Simulation summary

## bilayer-stepped 4H-SiC(0001), otherwise H-saturated, reaction GeH4(g) → GeH3* + H* (dissociative adsorption) at two neighbouring atoms of a step's edge (bare C and bare C), 2.62 nm² cell
r²SCAN+rVV10 results
ΔZPE_ads before reaction: 0.02 eV
change in the product's energy relative to the separated reactants on including ZPE: 0.19 eV

## bare SrO-terminated tetragonal SrTiO3(001), etch step CCl4(g) → CCl3 (on 1 Sr) + Cl (on 2 Sr), where the CCl3 is held only through its Cl, with no bond from its C to the surface (CCl4 breaking its C-Cl bond), 1.21 nm² cell
r²SCAN+rVV10 results
zero-point energy correction to the pre-reaction adsorption energy: 0.01 eV

## hydroxylated α-cristobalite SiO2(101) with 4.9 single silanols per nm², reaction O-InMe(dmp)* + O3 → O-In(dmp)(OOOMe)* (oxidant's insertion; following O-H* + InMe2(dmp) → O-InMe(dmp)* + CH4; the grafted In is bonded to one O of the surface; dmp = 3-dimethylaminopropyl), 1.63 nm² cell
r²SCAN+rVV10 results
remark: an electron probably moves on adsorption; the surface has already gained unpaired spins
ΔZPE_ads before reaction: 0.02 eV

## Si(001) surface with a 2×1 surface unit cell and H termination, reaction Si(SiH3)4(g) + H* → Si(SiH3)3* + SiH4(g) (exchange with a surface group; the two bonds swap partners) at a surface Ge atom next to Si, 2.36 nm² cell
r²SCAN+rVV10 results
ΔZPE_ads before reaction: 0.01 eV
ΔZPE of reaction (separated reactants → separated products): -0.03 eV

## hydroxylated (010) surface of β-Ga2O3 with terminal and bridging OH densities of 5.8 and 5.8 nm⁻², respectively, reaction O-H* + Ga(NMe2)3 → O-Ga(NMe2)2* + HNMe2 (first ligand exchange), 1.37 nm² cell
r²SCAN+rVV10 results
ΔZPE_ads before reaction: 0.09 eV

## (0001) face of beta-Si3N4 carrying 6.0 NH2 and 6.0 NH groups per square nanometer, etch step (*N)2ZrF2 + HCl(g) → (*N)ZrClF2 + *NH (HCl breaking the Zr-N back bond; once the site has reacted with 1 HF; Zr in place of the reacting Si atom; the site also has a dative bond to *NH; the site also has a dative bond to *NH2), 1.50 nm² cell
r²SCAN+rVV10 results
remark: a proton is already shared or passed in the adsorbed state
ZPE correction to E_ads (before reaction): 0.18 eV

## MgF2 (110) surface, ligand transfer F* + AlCl(CH3)2 → Cl* + AlF(CH3)2, which hands Cl to a top Mg atom (originally bonded to 5 F), 1.58 nm² cell
r²SCAN+rVV10 results
zero-point energy correction to the pre-reaction adsorption energy: 0.05 eV

## Si(111) with a single hydrogen atom chemisorbed on each first-layer silicon atom, etch step (*Si)3SiBr + HCl(g) → (*Si)2SiBrCl + *SiH (HCl breaking the Si-Si back bond), 1.15 nm² cell
r²SCAN+rVV10 results
ZPE correction to E_ads (before reaction): 0.03 eV

## fluorinated wurtzite ZnO(10-10) with 11.9 F/nm², ligand transfer F* + SiF3Cl → Cl* + SiF4, which hands Cl to a top Zn atom (originally bonded to 4 F and 1 O), 1.34 nm² cell
r²SCAN+rVV10 results
remark: the surface is metastable, as it has a lower form
zero-point energy correction to the pre-reaction adsorption energy: 0.06 eV

## InF3 (01-12) surface, ligand transfer F* + AlCl(CH3)2 → Cl* + AlF(CH3)2, which hands Cl to a top In atom (originally bonded to 6 F; already with 2 Cl in place of as many F), 1.17 nm² cell
r²SCAN+rVV10 results
zero-point energy correction to the pre-reaction adsorption energy: 0.08 eV

## NiCl2 (10-14) surface, ligand transfer Cl* + BBr3 → Br* + BClBr2, which hands Br to a top Ni atom (originally bonded to 5 Cl), 1.44 nm² cell
r²SCAN+rVV10 results
zero-point energy correction to the pre-reaction adsorption energy: 0.02 eV
ΔZPE of reaction (separated reactants → separated products): 0.00 eV

## bare InAs(110), etch step *InCl2 + Cl2(g) → *InCl2-Cl + Cl (on 1 As) (Cl2 splitting its Cl-Cl bond; once the site has reacted with 2 Cl2), 1.57 nm² cell
r²SCAN+rVV10 results
zero-point energy correction to the pre-reaction adsorption energy: 0.01 eV